1. MgPb4SSe4 in I4/m: DFT (PBEsol) electron band mass 0.19 m_e
2. α-cristobalite SiO₂, +3% shear, axes [001] and [110]: Tersoff (force field) elastic strain energy 1.935 meV per atom, shear component of the stress tensor 1.350 GPa
3. TlCuSe in P6₃/mmc, fixed KCuSe cell: HSE12 strong-absorption onset (α = 10 μm⁻¹) 2.288 eV, reflectivity at 589 nm 33.35 %, refractive index at 589 nm 3.716, absorption index k at 589 nm 0.249, refractive index at 193 nm 1.813, absorption index k at 193 nm 2.127
4. Mg₃ZnSe₂Te₂ in R3m: DFT (PBEsol) formation energy per atom -0.89 eV per atom
5. RbAuCl₄ in C2/c: DFT (PBEsol) computed minimum direct energy gap 2.019 eV
6. TiRuAs in P6̄2m: PET-OMat-S (machine-learned potential) elastic constant C44 60.74 GPa, Poisson's ratio (Hill) 0.331, longitudinal wave velocity of the polycrystalline aggregate 5.867 km/s, transverse sound velocity vt of the polycrystalline aggregate 2.949 km/s, ΘD (elastic) 397.9 K
7. PuRu₂Si₂ in Fmmm, under biaxial strain of +3.6% in the (001) plane: PET-OMat-S (machine-learned potential) (remark: not the ground state) volume per atom 17.6 Å³/atom
8. Zr₈Nb in I4/mmm: DFT (PBEsol) bulk modulus 98 GPa